DFT results

Compound; Case; Theory; Remark; C_Q(⁷¹Ga) [MHz]
amorphous InGaZnO4 (cooled at 270 K/ps); "Ga atom (bonded to 4 O; 2.52 Å from the defect) at an O vacancy (charge +2; the missing O was bonded to 1 Ga and 2 Zn; nearest metals Zn at 2.2 Å, Zn at 2.4 Å, Ga at 2.5 Å, Ga at 2.7 Å and Ga at 2.7 Å)"; HSE06 on r2SCAN geometries; "such values missed their lab check; a learned potential made the glass; includes a lasting rearrangement of the glass"; 27.3